With Boltzmann equation in r²SCAN, we obtain for orthorhombic Li4Lu2HfPt9Be38 [Imm2, no. 44] (temperature: 300) an isotropic average of the lattice thermal conductivity at 300 K at the r2SCAN level of 5.82 W/m-K and an average frequency-normalised phonon broadening at 300 K at the r2SCAN level of 1.0 %.

With Boltzmann equation in r²SCAN, we obtain for rhombohedral Ca6Mg(CO3)7 [R-3, no. 148] (temperature: 300) an isotropic average of the lattice thermal conductivity at 300 K at the r2SCAN level of 1.67 W/m-K, a lowest principal lattice thermal conductivity at 300 K from the phonon Boltzmann equation with r2SCAN force constants of 1.55 W/m-K, a κ_L,max/κ_L,min at 300 K (r2SCAN, BTE) of 1.11, a r2SCAN BTE mode-averaged phonon linewidth normalized by frequency at 300 K of 5.40 % and a ratio of coherence conductivity κ_c to total lattice thermal conductivity κ_L at 300 K (BTE with the r2SCAN functional) of 57.00 %.

Calculations on tetragonal K2SnTe5 [I4/mcm, no. 140] (temperature: 300) with Boltzmann equation in r²SCAN yield an isotropic average of the lattice thermal conductivity at 300 K at the r2SCAN level of 0.55 W/m-K, a lowest principal lattice thermal conductivity at 300 K from the phonon Boltzmann equation with r2SCAN force constants of 0.37 W/m-K, a κ_L,max/κ_L,min at 300 K (r2SCAN, BTE) of 2.42, a r2SCAN BTE mode-averaged phonon linewidth normalized by frequency at 300 K of 4.30 % and a ratio of coherence conductivity κ_c to total lattice thermal conductivity κ_L at 300 K (BTE with the r2SCAN functional) of 20.00 %.

Calculations on chalcopyrite BeGeP2 (temperature: 300) with Boltzmann equation in r²SCAN yield an isotropic average of the lattice thermal conductivity at 300 K at the r2SCAN level of 67.7 W/m-K, a lowest principal lattice thermal conductivity at 300 K from the phonon Boltzmann equation with r2SCAN force constants of 66.47 W/m-K, a κ_L,max/κ_L,min at 300 K (r2SCAN, BTE) of 1.05, a r2SCAN BTE mode-averaged phonon linewidth normalized by frequency at 300 K of 0.21 % and a ratio of coherence conductivity κ_c to total lattice thermal conductivity κ_L at 300 K (BTE with the r2SCAN functional) of 0.39 %.

Calculations on Nowotny–Juza LiZnP (temperature: 300) with Boltzmann equation in r²SCAN yield an isotropic average of the lattice thermal conductivity at 300 K at the r2SCAN level of 9.1 W/m-K, a lowest principal lattice thermal conductivity at 300 K from the phonon Boltzmann equation with r2SCAN force constants of 9.09 W/m-K, a κ_L,max/κ_L,min at 300 K (r2SCAN, BTE) of 1.00, a r2SCAN BTE mode-averaged phonon linewidth normalized by frequency at 300 K of 2.90 % and a ratio of coherence conductivity κ_c to total lattice thermal conductivity κ_L at 300 K (BTE with the r2SCAN functional) of 1.00 %.

Calculations on orthorhombic ZnPt2O5 [Pnma, no. 62] (temperature: 300) with Boltzmann equation in r²SCAN yield an isotropic average of the lattice thermal conductivity at 300 K at the r2SCAN level of 25.8 W/m-K, a lowest principal lattice thermal conductivity at 300 K from the phonon Boltzmann equation with r2SCAN force constants of 3.93 W/m-K, a κ_L,max/κ_L,min at 300 K (r2SCAN, BTE) of 15.05, a r2SCAN BTE mode-averaged phonon linewidth normalized by frequency at 300 K of 0.59 % and a ratio of coherence conductivity κ_c to total lattice thermal conductivity κ_L at 300 K (BTE with the r2SCAN functional) of 1.24 %.

With Boltzmann equation in r²SCAN, we obtain for monoclinic CaTh2CuAs3Te [C2, no. 5] (temperature: 300) an isotropic average of the lattice thermal conductivity at 300 K at the r2SCAN level of 1.23 W/m-K, a lowest principal lattice thermal conductivity at 300 K from the phonon Boltzmann equation with r2SCAN force constants of 1.08 W/m-K, a κ_L,max/κ_L,min at 300 K (r2SCAN, BTE) of 1.25, an average frequency-normalised phonon broadening at 300 K at the r2SCAN level of 2.2 % and a ratio of coherence conductivity κ_c to total lattice thermal conductivity κ_L at 300 K (BTE with the r2SCAN functional) of 12.16 %.

Calculations on rhombohedral CuIrO2 [R-3m, no. 166] (temperature: 300) with Boltzmann equation in r²SCAN yield an isotropic average of the lattice thermal conductivity at 300 K at the r2SCAN level of 77.0 W/m-K, a lowest principal lattice thermal conductivity at 300 K from the phonon Boltzmann equation with r2SCAN force constants of 57.74 W/m-K, a κ_L,max/κ_L,min at 300 K (r2SCAN, BTE) of 1.50, a r2SCAN BTE mode-averaged phonon linewidth normalized by frequency at 300 K of 0.26 % and a ratio of coherence conductivity κ_c to total lattice thermal conductivity κ_L at 300 K (BTE with the r2SCAN functional) of 0.08 %.

With Boltzmann equation in r²SCAN, we obtain for tetragonal ZnCoS2 [I-42d, no. 122] (temperature: 300) (remark: without scattering by spins) an isotropic average of the lattice thermal conductivity at 300 K at the r2SCAN level of 35.6 W/m-K, a lowest principal lattice thermal conductivity at 300 K from the phonon Boltzmann equation with r2SCAN force constants of 35.06 W/m-K and a κ_L,max/κ_L,min at 300 K (r2SCAN, BTE) of 1.04.

With Boltzmann equation in r²SCAN, we obtain for tetragonal Ta9Co8CuGa2Ge7 [I-4m2, no. 119] (temperature: 300) an isotropic average of the lattice thermal conductivity at 300 K at the r2SCAN level of 17.9 W/m-K and a r2SCAN BTE mode-averaged phonon linewidth normalized by frequency at 300 K of 0.46 %.

With Boltzmann equation in r²SCAN, we obtain for hexagonal Mg2Mo3O8 [P63mc, no. 186] (temperature: 300) an isotropic average of the lattice thermal conductivity at 300 K at the r2SCAN level of 19.0 W/m-K, a lowest principal lattice thermal conductivity at 300 K from the phonon Boltzmann equation with r2SCAN force constants of 12.12 W/m-K, a κ_L,max/κ_L,min at 300 K (r2SCAN, BTE) of 1.85, a r2SCAN BTE mode-averaged phonon linewidth normalized by frequency at 300 K of 0.80 % and a ratio of coherence conductivity κ_c to total lattice thermal conductivity κ_L at 300 K (BTE with the r2SCAN functional) of 2.00 %.

Calculations on tetragonal BeGeS2Cl2 [I41/a, no. 88] (temperature: 300) with Boltzmann equation in r²SCAN yield an isotropic average of the lattice thermal conductivity at 300 K at the r2SCAN level of 0.99 W/m-K, a lowest principal lattice thermal conductivity at 300 K from the phonon Boltzmann equation with r2SCAN force constants of 0.84 W/m-K, a κ_L,max/κ_L,min at 300 K (r2SCAN, BTE) of 1.26, a r2SCAN BTE mode-averaged phonon linewidth normalized by frequency at 300 K of 2.50 % and a ratio of coherence conductivity κ_c to total lattice thermal conductivity κ_L at 300 K (BTE with the r2SCAN functional) of 26.00 %.

Calculations on orthorhombic CsVO3 [Pbcm, no. 57] (temperature: 300) with Boltzmann equation in r²SCAN yield an isotropic average of the lattice thermal conductivity at 300 K at the r2SCAN level of 0.91 W/m-K, a lowest principal lattice thermal conductivity at 300 K from the phonon Boltzmann equation with r2SCAN force constants of 0.44 W/m-K, a κ_L,max/κ_L,min at 300 K (r2SCAN, BTE) of 3.80, a r2SCAN BTE mode-averaged phonon linewidth normalized by frequency at 300 K of 7.78 % and a ratio of coherence conductivity κ_c to total lattice thermal conductivity κ_L at 300 K (BTE with the r2SCAN functional) of 21.99 %.

With Boltzmann equation in r²SCAN, we obtain for trigonal Ga2Al4O9 [P-3c1, no. 165] (temperature: 300) an isotropic average of the lattice thermal conductivity at 300 K at the r2SCAN level of 15.6 W/m-K, a lowest principal lattice thermal conductivity at 300 K from the phonon Boltzmann equation with r2SCAN force constants of 14.56 W/m-K, a κ_L,max/κ_L,min at 300 K (r2SCAN, BTE) of 1.22, a r2SCAN BTE mode-averaged phonon linewidth normalized by frequency at 300 K of 1.13 % and a ratio of coherence conductivity κ_c to total lattice thermal conductivity κ_L at 300 K (BTE with the r2SCAN functional) of 5.14 %.

Calculations on tetragonal PdIBr [I-4, no. 82] (temperature: 300) with Boltzmann equation in r²SCAN yield an isotropic average of the lattice thermal conductivity at 300 K at the r2SCAN level of 0.84 W/m-K, a lowest principal lattice thermal conductivity at 300 K from the phonon Boltzmann equation with r2SCAN force constants of 0.57 W/m-K, a κ_L,max/κ_L,min at 300 K (r2SCAN, BTE) of 2.43, a r2SCAN BTE mode-averaged phonon linewidth normalized by frequency at 300 K of 2.00 % and a ratio of coherence conductivity κ_c to total lattice thermal conductivity κ_L at 300 K (BTE with the r2SCAN functional) of 11.28 %.

With Boltzmann equation in r²SCAN, we obtain for LaFe3IrSb12 [R-3] (temperature: 300) an isotropic average of the lattice thermal conductivity at 300 K at the r2SCAN level of 3.18 W/m-K, a lowest principal lattice thermal conductivity at 300 K from the phonon Boltzmann equation with r2SCAN force constants of 3.09 W/m-K, a κ_L,max/κ_L,min at 300 K (r2SCAN, BTE) of 1.09, a r2SCAN BTE mode-averaged phonon linewidth normalized by frequency at 300 K of 0.87 % and a ratio of coherence conductivity κ_c to total lattice thermal conductivity κ_L at 300 K (BTE with the r2SCAN functional) of 5.20 %.

Calculations on Cs3SrSiS4Br [P21/c] (temperature: 300) with Boltzmann equation in r²SCAN yield an isotropic average of the lattice thermal conductivity at 300 K at the r2SCAN level of 0.22 W/m-K, a lowest principal lattice thermal conductivity at 300 K from the phonon Boltzmann equation with r2SCAN force constants of 0.17 W/m-K, a κ_L,max/κ_L,min at 300 K (r2SCAN, BTE) of 1.56, a r2SCAN BTE mode-averaged phonon linewidth normalized by frequency at 300 K of 7.71 % and a ratio of coherence conductivity κ_c to total lattice thermal conductivity κ_L at 300 K (BTE with the r2SCAN functional) of 63.95 %.

Calculations on K2SrBeI4Br2 [Cmc21] (temperature: 300) with Boltzmann equation in r²SCAN yield an isotropic average of the lattice thermal conductivity at 300 K at the r2SCAN level of 0.29 W/m-K, a lowest principal lattice thermal conductivity at 300 K from the phonon Boltzmann equation with r2SCAN force constants of 0.25 W/m-K, a κ_L,max/κ_L,min at 300 K (r2SCAN, BTE) of 1.39, a r2SCAN BTE mode-averaged phonon linewidth normalized by frequency at 300 K of 6.51 % and a ratio of coherence conductivity κ_c to total lattice thermal conductivity κ_L at 300 K (BTE with the r2SCAN functional) of 38.24 %.

Calculations on orthorhombic CaRu2H6 [Pnma, no. 62] (temperature: 300) with Boltzmann equation in r²SCAN yield an isotropic average of the lattice thermal conductivity at 300 K at the r2SCAN level of 4.42 W/m-K, a lowest principal lattice thermal conductivity at 300 K from the phonon Boltzmann equation with r2SCAN force constants of 3.97 W/m-K, a κ_L,max/κ_L,min at 300 K (r2SCAN, BTE) of 1.31 and an average frequency-normalised phonon broadening at 300 K at the r2SCAN level of 4.8 %.

With Boltzmann equation in r²SCAN, we obtain for orthorhombic Rb2CdGe [Cmcm, no. 63] (temperature: 300) an isotropic average of the lattice thermal conductivity at 300 K at the r2SCAN level of 0.76 W/m-K, a lowest principal lattice thermal conductivity at 300 K from the phonon Boltzmann equation with r2SCAN force constants of 0.64 W/m-K, a κ_L,max/κ_L,min at 300 K (r2SCAN, BTE) of 1.43, a r2SCAN BTE mode-averaged phonon linewidth normalized by frequency at 300 K of 3.60 % and a ratio of coherence conductivity κ_c to total lattice thermal conductivity κ_L at 300 K (BTE with the r2SCAN functional) of 14.00 %.